Calculated properties

Task: estimate the r2SCAN+rVV10 on rescaled rev-vdW-DF2 geometries result for Cl-doped ferromagnetic Ni(100) (one Ni site substituted, 3.4 Å below the surface) (remark: the same calculation in rev-vdW-DF2 missed its lab check on pure metals).
Answer: energy to replace nickel with chlorine, using ferromagnetic solid nickel and gas-phase HCl minus ½ H2 as reservoirs 3.16 eV and impurity segregation energy, E(this site) − E(same site type 5.2 Å deep) -0.06 eV

Q: What does r2SCAN+rVV10 on rescaled rev-vdW-DF2 geometries give for Mo in place of one Ni atom 4.4 Å below the Ni-terminated δ-Ni2Si(100) surface (axes b < a < c) (remark: the same calculation in rev-vdW-DF2 missed its lab check on pure metals; the clean slab may be magnetic)?
A: The E_sub (Mo from Mo(s), Ni to FM Ni(s)) is 1.20 eV.

Q: What does RPBE on rescaled rev-vdW-DF2 geometries give for a single O-for-Rh substitution 0.2 Å under the mixed Al–Rh termination of RhAl(110) (off-site relaxation of O) (remark: the same calculation in rev-vdW-DF2 missed its lab check on pure metals; metastable, as the impurity lies lower away from the site)?
A: The E_sub (O from H2O(g) − H2(g), Rh to Rh(s)) is 2.10 eV.

Task: estimate the BEEF-vdW on rescaled rev-vdW-DF2 geometries result for Si-terminated NiSi2(111) with one Si atom in the surface plane replaced by Ag (remark: the same calculation in rev-vdW-DF2 missed its lab check on pure metals).
Answer: substitutional energy of Ag at the Si site (μ_Ag and μ_Si from the pure solids) 0.53 eV and impurity segregation energy, E(this site) − E(same site type 4.6 Å deep) -0.17 eV

Task: estimate the r2SCAN+rVV10 on rescaled rev-vdW-DF2 geometries result for Ge in place of one Mo atom 1.1 Å below the Si-terminated tetragonal MoSi2(112) surface (Ge relaxes off the site) (remark: the same calculation in rev-vdW-DF2 missed its lab check on pure metals; metastable, as the impurity lies lower away from the site).
Answer: substitutional energy of Ge at the Mo site (μ_Ge and μ_Mo from the pure solids) 3.06 eV and impurity segregation energy, E(this site) − E(same site type 5.0 Å deep) -1.99 eV

Q: What does BEEF-vdW on rescaled rev-vdW-DF2 geometries give for the NiSi(111) slab with one Ir atom substituted at the Ni site 4.0 Å below its Ni/Si-terminated surface (indices refer to a cell with b < a < c) (remark: the same calculation in rev-vdW-DF2 missed its lab check on pure metals)?
A: The E_sub (Ir from Ir(s), Ni to FM Ni(s)) is -0.35 eV.

Task: estimate the RPBE on rescaled rev-vdW-DF2 geometries result for substitutional Al at the Mo site 2.4 Å below the Si-terminated Mo3Si(110) surface (remark: the same calculation in rev-vdW-DF2 missed its lab check on pure metals).
Answer: substitutional energy of Al at the Mo site (μ_Al and μ_Mo from the pure solids) 0.65 eV and impurity segregation energy, E(this site) − E(same site type 4.1 Å deep) -0.05 eV

Q: What does rev-vdW-DF2 give for Sn in place of one Al atom 1.1 Å below the Al-terminated Al3Ti(110) surface (remark: this method missed its lab check on pure metals)?
A: The substitutional defect formation energy with chemical potentials from solid α-Sn and solid Al is 0.06 eV and the impurity segregation energy, E(this site) − E(same site type 4.0 Å deep) is -0.47 eV.